Computed values

When the reaction O-H* + LaCp3 → O-La(C5H5)2* + CpH (LaCp3 = tris(cyclopentadienyl)lanthanum) at a full inhibitor layer of aniline (bound by aniline + OH* → C6H6N* + H2O; 4.2 per nm²) on amorphous HfO2 with 6.7 OH/nm² (A = 1.19 nm² per cell) is calculated with HSE06-D3(BJ)//r2SCAN+rVV10 (remark: not checked against measurements; a surface atom is drawn up, over an unknown barrier; an unconfirmed saddle; one patch of a glass that a learned potential made), the apparent activation energy relative to the separated reactants is 2.14 eV, the barrier height measured from the adsorbed state is 3.06 eV and the shift of the transition-state energy by the inhibitor, inhibited less uninhibited surface, each at its best site is 3.47 eV.